{"compound": "CO₆Sr₂W", "space_group": "No. 2", "method": "PBEsol", "softest optical mode frequency at q = 0 (negative if unstable) [cm^-1]": -573.7}
{"compound": "GeSi₄Sn₃", "space_group": "No. 25", "method": "HSE06", "softest optical mode frequency at q = 0 (negative if unstable) [cm^-1]": 69.86}
{"compound": "MgRhSb", "space_group": "F-43m", "method": "PET-OMat-S (machine-learned potential)", "bulk modulus B0 [GPa]": 91}
{"compound": "La2BiO2", "space_group": "I4/mmm", "system": "+3.38% shear strain between [001] and [100]", "method": "HSE12s", "electronic density of states near the Fermi level (within about 0.2 eV) [states/eV per atom]": 0.129, "E_strain [meV/atom]": 1.907, "shear stress [GPa]": 0.769}
{"compound": "CuAg2Pd", "space_group": "I4/mmm", "method": "HSE06", "remark": "doubtful", "mean carrier speed at the Fermi energy [10⁵ m/s]": 12.54}
{"compound": "GaIn3As4", "space_group": "Pmn21", "method": "PET-OMAD-S (machine-learned potential)", "softest optical mode frequency at q = 0 (negative if unstable) [cm^-1]": 38.54}
{"compound": "tetragonal MoO₄Sr", "system": "+0.75% biaxial strain in the (001) plane", "method": "LDA", "calculated band gap Eg [eV]": 3.7}
{"compound": "L21 Co₂MnSb", "system": "at 3 GPa", "method": "LDA", "net magnetic moment μ [μ_B/atom]": 1.3}